Computed values

r²SCAN predicts that the oxygen–oxygen complex (O_i–O_i) in ordered Hf0.5Zr0.5O2 (Pc, #7) (polar orthorhombic phase, Hf and Zr in alternate (001) planes, charge +2, at a 3-fold site of O, C1 symmetry, local vibrational mode: the 2nd highest of 3, mainly a stretch of O-O) (remark: its lab check passed, but had no case like this; the structure may be metastable in r2SCAN) has a harmonic vibrational wavenumber of 905 cm^-1, a harmonic vibrational frequency (96-site supercell, single k-point) of 910 cm^-1, a harmonic wavenumber with ¹⁸O in place of ¹⁶O at one nearby O and at the O with the shortest nearest-neighbour distance among the defect's 3 of 879 cm^-1 and a harmonic vibrational frequency with one ¹⁶O atom 1.46 Å from the defect's O replaced by ¹⁸O of 881 cm^-1. rev-vdW-DF2 gives the band of the antisymmetric Ti-Cl stretch of Cl bonded to Ru and Ti (one mode per cell) at the reacting site before the step TiCl2* → TiCl* + Cl* (earlier: TiCl4 dissociates at its bond to Cl, then the fragment gives Cl to the face) on bare ruthenium (0001) substrate (cell area 1.0 nm²) (remark: such values missed their lab check in r2SCAN+rVV10) an ω_harm of 373 cm^-1. r²SCAN+rVV10 predicts that the band of the rock of CH2 bonded to C and Zn (mixed with the motion of the slab's own bonds; one mode per cell) at the reacting site after the step O-SiMe3* + ZnEt2 → O-ZnEt* + SiMe3Et (earlier: SiMe3(NMe2) binds at O-H and loses NMe2 as HNMe2) on α-cristobalite SiO2(101) with 4.9 single silanols per nm² (1.6 nm² cell) (remark: such values missed their lab check in r2SCAN+rVV10; the product may have lower forms; less sure, as it couples to atoms that were held) has an ω_harm of 658 cm^-1 and a harmonic wavenumber with deuterium substituted for hydrogen of 503 cm^-1. r²SCAN+rVV10 gives the band of the antisymmetric Hf-O stretch of OH bonded to two Hf (3 modes per cell) at the reacting site after the step O-H* + HfCl4 → O-HfCl3* + HCl on hydroxylated m-HfO2(001) with 7.6 bridging OH/nm² (cell area 1.1 nm²) (remark: such values missed their lab check in r2SCAN+rVV10; the product may have lower forms; less sure, as it couples to atoms that were held) an ω_harm (intensity-weighted mean) of 553 cm^-1 and a harmonic wavenumber with deuterium substituted for hydrogen of 533 cm^-1. rev-vdW-DF2 predicts that the band of the N-H stretch of weakly hydrogen-bonded NH bonded to two Si (one mode per cell) at the reacting site after the step N-H* + Hf(NMe2)4 → N-Hf(NMe2)3* + HNMe2 on amorphous Si3N4 with 4.3 NH2/nm² and 4.3 NH/nm² (cell area 1.2 nm²) (remark: such values missed their lab check in r2SCAN+rVV10; one small patch, and a learned potential made the glass; the product may have lower forms) has an ω_harm of 3490 cm^-1. GGA-PBEsol predicts that the band of the bend of SiH bonded to three Si (the higher in wavenumber of 2 such; 2 modes per cell) at the reacting site after the step Ge2H6(g) → GeH3* + GeH3* (at two bonded surface atoms (bare Si and bare Ge)) on otherwise hydrogen-terminated Si(110) surface (cell area 1.3 nm²) (remark: the product may have lower forms) has an ω_harm (intensity-weighted mean) of 608 cm^-1. PBEsol at r²SCAN's lattice gives the nitrogen–scandium complex (N_i–Sc_Ga) in GaN (gallium nitride) (charge +2, Cs symmetry, local vibrational mode: the 3rd highest of 3, in a phonon gap) (remark: its lab check passed, but had no case like this) a harmonic vibrational wavenumber of 387 cm^-1. r²SCAN+rVV10 predicts that the band of the symmetric N-C stretch of CH3 bonded to N (one mode per cell) at the reacting site before the step NMe2* + H* → HNMe2 (earlier: HNMe2 dissociates at a bond to H) on bare molybdenum (110) substrate (cell area 1.1 nm²) (remark: such values missed their lab check in r2SCAN+rVV10) has an ω_harm of 918 cm^-1 and a harmonic wavenumber with deuterium substituted for hydrogen of 790 cm^-1. GGA-PBEsol gives the band of the antisymmetric Mo-F stretch of F bonded to Mo (mixed with the bend of OH bonded to two Al; the higher in wavenumber of 2 such; 2 modes per cell) at the reacting site after the step O-H* + MoF6 → O-MoF5* + HF on OH-terminated α-Al2O3(0001) with 15.3 bridging OH nm⁻² (cell area 1.4 nm²) (remark: such values missed their lab check in r2SCAN+rVV10; the product may have lower forms; less sure, as it couples to atoms that were held) an ω_harm (intensity-weighted mean) of 607 cm^-1. HSE06 at r²SCAN's lattice predicts that Zr on Y's site next to interstitial O in cubic Y2O3 (Ia-3) (charge -2, C1 symmetry, local vibrational mode: the 2nd highest of 2) (remark: its lab check passed, but had no case like this; may lie within the host's longitudinal optical band) has a harmonic vibrational wavenumber of 628 cm^-1. r²SCAN predicts that the chlorine–carbon complex (Cl_S–C_S) in 2H-molybdenum disulfide (P6_3/mmc, #194) (2H polytype, at the measured lattice, charge +1, C3v symmetry, local vibrational mode: the 2nd highest of 2, 2-fold degenerate) has a harmonic vibrational wavenumber of 616 cm^-1, an ω_harm (reduced displacement set for functional comparison) of 623 cm^-1 and a vibrational frequency in the harmonic approximation with the defect's C labelled as ¹³C rather than ¹²C of 594 cm^-1. r²SCAN+rVV10 gives a gain peak (mostly the umbrella of CH3 bonded to Si) in the infrared difference spectrum (after less before, reacting groups only, field normal to the surface, 20 cm-1 line width) of the step O-H* + SiMe3(NMe2) → O-SiMe3* + HNMe2 on GaAs(110), with one OH on each top Ga and one H on each top As (1.4 nm² cell) (remark: the product may have lower forms) an ω_harm of 1265 cm^-1.